First-principles data

r2SCAN run on amorphous In-Ga-Zn oxide (In:Ga:Zn = 1:1:2), Zn atom (bonded to 4 O; 2.30 Å from the defect) at interstitial H (charge +1; as a hydroxyl; nearest metals Zn at 2.3 Å, In at 2.5 Å, Zn at 2.6 Å, In at 2.7 Å and Zn at 3.2 Å) (remark: such values missed their lab check; a learned potential made the glass) finished: ⁶⁷Zn quadrupole coupling C_Q (eQV_zz/h) = -9.2 MHz, asymmetry η_Q of the quadrupole coupling tensor = 0.58
r2SCAN run on amorphous In-Ga-Zn oxide (In:Ga:Zn = 2:1:1), Zn atom (bonded to 4 O at 1.93 to 1.99 Å), defect-free, quenched sample 1 (remark: such values missed their lab check; a learned potential made the glass) finished: ⁶⁷Zn quadrupole coupling C_Q (eQV_zz/h) = 15.5 MHz, asymmetry η_Q of the quadrupole coupling tensor = 0.55
r2SCAN run on low-density amorphous InGaZnO4 (4.75 g/cm³), Zn atom (bonded to 5 O; to 4 O without the defect; 2.38 Å from the defect) at an O vacancy holding two H (charge +2; as one H on metal and a hydroxyl; the missing O was bonded to 2 In, 1 Ga and 1 Zn; nearest metals Zn at 2.0 Å, Ga at 2.1 Å, In at 2.6 Å, In at 2.7 Å and Ga at 3.3 Å) (remark: such values missed their lab check; a learned potential made the glass) finished: ⁶⁷Zn quadrupole coupling C_Q (eQV_zz/h) = -20.4 MHz, asymmetry η_Q of the quadrupole coupling tensor = 0.81
r2SCAN run on amorphous In-Ga-Zn oxide (In:Ga:Zn = 3:1:2), Zn atom (bonded to 4 O; 3.43 Å from the defect) at interstitial H (charge -1; as H on metal; nearest metals In at 1.8 Å, In at 2.0 Å, In at 2.8 Å, In at 3.0 Å and In at 3.4 Å) (remark: such values missed their lab check; a learned potential made the glass; usually not the lowest form at this charge; includes a lasting rearrangement of the glass) finished: ⁶⁷Zn quadrupole coupling C_Q (eQV_zz/h) = 13.1 MHz, asymmetry η_Q of the quadrupole coupling tensor = 0.65
HSE06 on r²SCAN geometries run on a-InGaZnO (In:Ga:Zn = 1:3:6), Zn atom (bonded to 4 O; 3.68 Å from the defect) (the lower in coupling of 2 such) at an O vacancy holding one H (charge -1; as H on metal; the missing O was bonded to 1 Ga and 3 Zn; nearest metals Zn at 1.4 Å, Zn at 1.4 Å, Zn at 1.6 Å, Zn at 3.4 Å and Zn at 3.4 Å) (remark: such values missed their lab check; a learned potential made the glass; metals trap two of the electrons, and in HSE06 such forms are almost never as stable as charge +1) finished: ⁶⁷Zn quadrupole coupling C_Q (eQV_zz/h) = 20.0 MHz
HSE06 on r²SCAN geometries run on a-InGaZnO (In:Ga:Zn = 2:1:2), Zn atom (bonded to 5 O at 2.01 to 2.27 Å), quenched, defect-free, sample ID 1 (remark: such values missed their lab check; a learned potential made the glass) finished: ⁶⁷Zn quadrupole coupling C_Q (eQV_zz/h) = -14.4 MHz
r2SCAN run on amorphous In-Zn oxide (In:Zn = 1:3), Zn atom (bonded to 5 O; 3.70 Å from the defect) at an O vacancy holding one H (charge -1; as H on metal; the missing O was bonded to 1 In and 3 Zn; nearest metals Zn at 1.5 Å, Zn at 1.7 Å, Zn at 1.8 Å, Zn at 2.6 Å and Zn at 2.9 Å) (remark: such values missed their lab check; a learned potential made the glass; metals trap two of the electrons, and in HSE06 such forms are almost never as stable as charge +1) finished: ⁶⁷Zn quadrupole coupling C_Q (eQV_zz/h) = 18.0 MHz, asymmetry η_Q of the quadrupole coupling tensor = 0.64
r²SCAN with semicore states run on a-InGaZnO (In:Ga:Zn = 2:2:1), Zn atom (bonded to 5 O at 1.96 to 2.11 Å), quenched, defect-free, sample ID 3 (remark: such values missed their lab check; a learned potential made the glass) finished: ⁶⁷Zn quadrupole coupling C_Q (eQV_zz/h) = 30.3 MHz
r2SCAN run on a-InGaZnO (In:Ga:Zn = 1:3:2), Zn atom (bonded to 5 O and 1 H; to 5 O without the defect; 1.98 Å from the defect) at interstitial H (charge -1; as H on metal; nearest metals In at 1.8 Å, Zn at 2.0 Å, In at 2.8 Å, Ga at 2.9 Å and Zn at 3.2 Å) (remark: such values missed their lab check; a learned potential made the glass; usually not the lowest form at this charge) finished: ⁶⁷Zn quadrupole coupling C_Q (eQV_zz/h) = -15.2 MHz, asymmetry η_Q of the quadrupole coupling tensor = 0.75
LAK on r²SCAN geometries run on amorphous oxide of In and Zn in the atomic ratio 1:5, Zn atom (bonded to 3 O; to 4 O without the defect; 2.38 Å from the defect) at an O vacancy (charge 0; the missing O was bonded to 1 In and 4 Zn; nearest metals Zn at 1.7 Å, Zn at 1.7 Å, In at 2.3 Å, Zn at 2.3 Å and Zn at 2.4 Å) (remark: such values missed their lab check; a learned potential made the glass; it may ionize in a larger cell) finished: ⁶⁷Zn quadrupole coupling C_Q (eQV_zz/h) = 49.8 MHz
r²SCAN with semicore states run on a-InGaZnO (In:Ga:Zn = 4:2:3), Zn atom (bonded to 4 O at 1.91 to 2.02 Å), quenched, defect-free, sample ID 1 (remark: such values missed their lab check; a learned potential made the glass) finished: ⁶⁷Zn quadrupole coupling C_Q (eQV_zz/h) = -22.9 MHz
HSE06 on r²SCAN geometries run on amorphous In-Ga-Zn oxide (In:Ga:Zn = 1:1:4), Zn atom (bonded to 4 O; 2.46 Å from the defect) at interstitial H (charge -1; as H on metal; nearest metals Ga at 1.5 Å, In at 2.3 Å, Zn at 2.5 Å, Zn at 2.5 Å and Zn at 3.1 Å) (remark: such values missed their lab check; a learned potential made the glass; usually not the lowest form at this charge; includes a lasting rearrangement of the glass) finished: ⁶⁷Zn quadrupole coupling C_Q (eQV_zz/h) = 27.8 MHz
r2SCAN run on amorphous In-Zn oxide (In:Zn = 1:1), Zn atom (bonded to 4 O; 3.98 Å from the defect) at an O vacancy (charge +2; the missing O was bonded to 1 In and 3 Zn; nearest metals Zn at 2.0 Å, Zn at 2.2 Å, Zn at 2.5 Å, In at 2.6 Å and Zn at 3.4 Å) (remark: such values missed their lab check; a learned potential made the glass) finished: ⁶⁷Zn quadrupole coupling C_Q (eQV_zz/h) = 42.2 MHz, asymmetry η_Q of the quadrupole coupling tensor = 0.24